First-principles data

Crystal  Symmetry  Functional  CIE 1976 lightness  a*  CIELAB b*  Colour coordinate C* (CIELAB)
ThAu2Ge2  I4/mmm  r2SCAN  80  -1  1  1
Y3IrPdAl2Sn2  Amm2  r2SCAN  74  -3  2  4
Mg8Pd2Zn  C2/m  r2SCAN  91  1  3  3
La2TiPt4Si3  P-4m2  r2SCAN  72  7  -5  8
Ag5AuGa2  Immm  r2SCAN  88  1  3  3
Ag5In2O6  P-31m  r2SCAN  52  -1  -2  2
CaFeBN  P4/nmm  r2SCAN  66  -3  5  6
AlTi3N4  Pm-3m  r2SCAN  74  19  49  52